First-principles data

1. polar orthorhombic (Pca21) ZrO₂ with In on 6.25% of the cation sites and compensating vacancies on 1.56% of the O sites, 0% biaxially strained (111) film, disorder represented by a single Zr₃₀In₂O₆₃ SQS, concerted polarization flip, polar and spacer layers exchanging roles: LDA (remark: the same calculation in r2SCAN+rVV10 missed its lab check; real films switch at far lower fields) intrinsic coercive field for forward switching, from the steepest slope of the energy path 8.6 MV/cm, intrinsic switching field from the maximum slope of the energy path, backward 7.3 MV/cm
2. polar orthorhombic (Pca21) ZrO₂ with Be on 3.12% of the cation sites and compensating vacancies on 1.56% of the O sites, 0% biaxially strained (001) film, disorder represented by a single Zr₃₁BeO₆₃ SQS, concerted polarization flip, polar and spacer layers exchanging roles: LDA (remark: the same calculation in r2SCAN+rVV10 missed its lab check; real films switch at far lower fields) intrinsic coercive field for forward switching, from the steepest slope of the energy path 6.7 MV/cm, intrinsic switching field from the maximum slope of the energy path, backward 7.7 MV/cm
3. wurtzite Al₀.₆₇Sc₀.₃₃N with Hf on 4.17% of the cation sites and C on 4.17% of the anion sites, fully relaxed, one Al₃₀Sc₁₆Hf₂C₂N₄₆ SQS, uniform switching through the layered hexagonal (P6_3/mmc) structure: PBEsol (remark: the same calculation in r2SCAN+rVV10 missed its lab check; real films switch at far lower fields) intrinsic coercive field for forward switching, from the steepest slope of the energy path 7.7 MV/cm, intrinsic switching field from the maximum slope of the energy path, backward 6.9 MV/cm
4. polar orthorhombic (Pca21) HfO₂ with In on 6.25% of the cation sites and compensating vacancies on 1.56% of the O sites, 0% biaxially strained (111) film, disorder represented by a single Hf₃₀In₂O₆₃ SQS, concerted polarization flip, polar and spacer layers exchanging roles: r2SCAN (remark: the same calculation in r2SCAN+rVV10 missed its lab check; another path to the same state is lower; real films switch at far lower fields) intrinsic coercive field for forward switching, from the steepest slope of the energy path 13.4 MV/cm, intrinsic switching field from the maximum slope of the energy path, backward 12.8 MV/cm
5. polar orthorhombic (Pca21) HfO2 with Ce on 6.25% of the cation sites, (001) film at +1% biaxial strain, one quasi-random Hf30Ce2O64 cell, uniform polarization reversal with the polar and spacer layers swapping roles: r2SCAN+rVV10 (remark: this method missed its lab check; probably an upper bound; real films switch at far lower fields) intrinsic coercive field for forward switching, from the steepest slope of the energy path 15.3 MV/cm, intrinsic switching field from the maximum slope of the energy path, backward 14.9 MV/cm
6. (Mg, Hf)-codoped wurtzite AlN (12.5% and 12.5% of cation sites, respectively) with alternating doped and undoped basal planes, stress-free Al₃₆Mg₆Hf₆N₄₈ supercell, coherent polarization reversal via the layered hexagonal structure: LDA (remark: the same calculation in r2SCAN+rVV10 missed its lab check; real films switch at far lower fields) intrinsic coercive field for forward switching, from the steepest slope of the energy path 18.7 MV/cm, intrinsic switching field from the maximum slope of the energy path, backward 18.7 MV/cm
7. polar orthorhombic (Pca21) HfO₂ with Y on 6.25% of the cation sites and compensating vacancies on 1.56% of the O sites, uniform switching through the tetragonal structure, (001) film, ε_biax = -2%, one quasirandom Hf₃₀Y₂O₆₃ cell: PBEsol (remark: the same calculation in r2SCAN+rVV10 missed its lab check; real films switch at far lower fields) intrinsic coercive field for forward switching, from the steepest slope of the energy path 15.1 MV/cm, intrinsic switching field from the maximum slope of the energy path, backward 10.2 MV/cm
8. polar orthorhombic (Pca21) ZrO2 with Ba on 3.12% of the cation sites and Mo on 3.12% of the cation sites, stress-free, one quasi-random Zr30BaMoO64 cell, uniform polarization reversal with oxygen crossing the cation planes, through Pbcm: r2SCAN (remark: the same calculation in r2SCAN+rVV10 missed its lab check; real films switch at far lower fields) intrinsic coercive field for forward switching, from the steepest slope of the energy path 13.7 MV/cm, intrinsic switching field from the maximum slope of the energy path, backward 13.7 MV/cm
9. Zr-doped wurtzite ZnO with Zr on 4.17% of cation sites and charge-compensating vacancies on 4.17% of cation sites, fully relaxed, one Zn₄₄Zr₂O₄₈ SQS, uniform switching through the layered hexagonal (P6_3/mmc) structure: LDA (remark: the same calculation in r2SCAN+rVV10 missed its lab check; real films switch at far lower fields) intrinsic coercive field for forward switching, from the steepest slope of the energy path 13.6 MV/cm, intrinsic switching field from the maximum slope of the energy path, backward 13.4 MV/cm
10. polar orthorhombic (Pca21) Hf0.5Zr0.5O2 with Sr on 6.25% of the cation sites and Ta on 12.5% of the cation sites, stress-free, one quasi-random Hf13Zr13Ta4Sr2O64 cell, uniform polarization reversal through the tetragonal structure: r2SCAN+rVV10 (remark: this method missed its lab check; real films switch at far lower fields) intrinsic coercive field for forward switching, from the steepest slope of the energy path 8.8 MV/cm, intrinsic switching field from the maximum slope of the energy path, backward 13.8 MV/cm
11. polar orthorhombic Hf₀.₅Zr₀.₅O₂ (space group Pca2_1) with 6.25% of the cations replaced by La and 6.25% by Ta, (001) film, +2% biaxial strain, Hf₁₄Zr₁₄La₂Ta₂O₆₄ SQS cell, homogeneous polarization switching via Pbcm with O crossing the cation planes: LDA (remark: the same calculation in r2SCAN+rVV10 missed its lab check; real films switch at far lower fields) intrinsic coercive field for forward switching, from the steepest slope of the energy path 15.1 MV/cm, intrinsic switching field from the maximum slope of the energy path, backward 15.2 MV/cm
12. Cd-substituted wurtzite ZnO (25% cation-site substitution), (0001)-oriented film at 0% epitaxial strain, biaxial, one Zn₃₆Cd₁₂O₄₈ special quasirandom structure, uniform switching through the hexagonal layered (h-BN-type) phase: r2SCAN+rVV10 (remark: this method missed its lab check; real films switch at far lower fields) intrinsic coercive field for forward switching, from the steepest slope of the energy path 34.9 MV/cm, intrinsic switching field from the maximum slope of the energy path, backward 33.1 MV/cm
13. polar orthorhombic (Pca21) Hf0.5Zr0.5O2 with Sc on 3.12% of the cation sites and H on 1.56% of the anion sites, stress-free, one quasi-random Zr16Hf15ScO63H cell, uniform polarization reversal with the polar and spacer layers swapping roles: r2SCAN (remark: the same calculation in r2SCAN+rVV10 missed its lab check; another path to the same state is lower; real films switch at far lower fields) intrinsic coercive field for forward switching, from the steepest slope of the energy path 14.7 MV/cm, intrinsic switching field from the maximum slope of the energy path, backward 13.1 MV/cm
14. polar orthorhombic (Pca21) HfO2 with La on 6.25% of the cation sites and compensating vacancies on 1.56% of the O sites, with the dopants filling adjacent cation planes in turn, normal to the polar phase's b axis, stress-free, Hf30La2O63 cell, uniform polarization reversal with oxygen crossing the cation planes, through Pbcm: r2SCAN (remark: the same calculation in r2SCAN+rVV10 missed its lab check; real films switch at far lower fields) intrinsic coercive field for forward switching, from the steepest slope of the energy path 19.2 MV/cm, intrinsic switching field from the maximum slope of the energy path, backward 18.8 MV/cm
15. polar orthorhombic (Pca21) ZrO2 with Ge on 3.12% of the cation sites and Ce on 3.12% of the cation sites, stress-free, one quasi-random Zr30GeCeO64 cell, uniform polarization reversal with oxygen crossing the cation planes, through Pbcm: LDA (remark: the same calculation in r2SCAN+rVV10 missed its lab check; real films switch at far lower fields) intrinsic coercive field for forward switching, from the steepest slope of the energy path 14.4 MV/cm, intrinsic switching field from the maximum slope of the energy path, backward 14.5 MV/cm
16. polar orthorhombic (Pca21) Hf₀.₅Zr₀.₅O₂ with Ho on 6.25% of the cation sites and compensating vacancies on 1.56% of the O sites, fully relaxed at zero stress, one Hf₁₅Zr₁₅Ho₂O₆₃ special quasirandom structure, uniform switching path that exchanges the polar and spacer layers: LDA (remark: the same calculation in r2SCAN+rVV10 missed its lab check; real films switch at far lower fields) intrinsic coercive field for forward switching, from the steepest slope of the energy path 9.5 MV/cm, intrinsic switching field from the maximum slope of the energy path, backward 8.1 MV/cm